Simulation summary

ZrTiPd in P4/nmm (+1.6% biaxial strain in the (001) plane, other dimensions held) was studied in MACE-MPA-0 (machine-learned potential), where its E_strain equals 6.968 meV/atom and its avg. in-plane stress (+ = tension) equals 3.752 GPa.
Within non-SCC DFTB (tight binding), tetragonal C3 Si5 in I-42m (uniaxial strain ε = +1.5% along [001]) is found to have an E_strain of 1.630 meV/atom and a uniaxial normal stress (compression negative) of 2.418 GPa.
Within DFT-PBEsol, SrCaAl2Si2O8F2 in C2 (-0.75% biaxial strain in the (010) plane) is found to have an E_strain of 1.014 meV/atom and an avg. in-plane stress (+ = tension) of -1.976 GPa.
Within DFT-r2SCAN, LiSi2P3 in Imm2 (+2.25% shear strain between [001] and [100]) is found to have an E_strain of 1.408 meV/atom and a τ of 1.051 GPa.
Within PET-OMAD-S (machine-learned potential), Ti2Ni in I4/mmm (+2.4% biaxial strain in the (001) plane, other dimensions held) is found to have an E_strain of 15.09 meV/atom and an avg. in-plane stress (+ = tension) of 6.828 GPa.
antifluorite potassium telluride (uniaxial strain ε = +4.5% along [001]) was studied in WC, where its E_strain equals 5.617 meV/atom and its uniaxial normal stress (compression negative) equals 0.926 GPa.
HgCd4STe4 in R3m (-0.8% biaxial strain in the (0001) plane) was studied in Stillinger-Weber (force field), where its E_strain equals 1.112 meV/atom and its avg. in-plane stress (+ = tension) equals -0.704 GPa.
monoclinic aluminum niobate in C2/m ((001)-plane biaxial strain: +1%) was studied in SOGGA, where its E_strain equals 2.502 meV/atom and its avg. in-plane stress (+ = tension) equals 3.744 GPa.
Within DFT-r2SCAN, monoclinic S1 Se1 Te2 Zn4 in Cm (uniaxial strain ε = -3% along [010]) is found to have an E_strain of 5.583 meV/atom and a uniaxial normal stress (compression negative) of -2.449 GPa.
LiSrP in P-6m2 (+2.4% biaxial strain in the (11-20) plane, other dimensions held) was studied in SG4, where its E_strain equals 7.974 meV/atom and its avg. in-plane stress (+ = tension) equals 2.428 GPa.
trigonal Ga2 Mn1 Ni3 in P-3m1 ((0001)-plane biaxial strain: -1.5%) was studied in DFT-HSE06 (remark: doubtful), where its E_strain equals 4.969 meV/atom and its avg. in-plane stress (+ = tension) equals -4.906 GPa.
Within PET-MAD-S 1.6 (machine-learned potential), orthorhombic Bi2 Cs1 F7 in Cmmm (uniaxial strain ε = +1.5% along [001]) is found to have an E_strain of 1.711 meV/atom and a uniaxial normal stress (compression negative) of 1.903 GPa.